First-principles data

Formula & Case & Theory & Remark & ΔE_rxn per molecule (vs uncoated surface + gas, negative if favourable) [eV] & Grafting energy per unit area from the vapour onto the ungrafted surface (negative = favourable) [eV/nm²] \\
\hline
bare hex-La₂O₃(0001) & ordered monolayer of the alcohol C10H5F17O (R-OH → RO* + H*, R = 1H,1H,2H,2H-perfluorodecyl, H* on a surface anion), coverage 2.99 molecules nm⁻², 2 per surface cell & rev-vdW-DF2 & not checked against measurements; includes a rearrangement of the surface & -1.81 & -5.4 \\
unpassivated (001) face of β-Mo₂N & ordered monolayer of the phosphonic acid C6H7O3P (R-PO(OH)2 → RPO3H* + ½ H2, R = phenyl), coverage 3.69 molecules nm⁻², 2 per surface cell & rev-vdW-DF2 & not checked against measurements; r2SCAN+rVV10's magnetism here may be an artefact; the uncoated surface has a lower, rebuilt form; protons moved, so the layer isn't quite the equation's product & -3.58 & -13.2 \\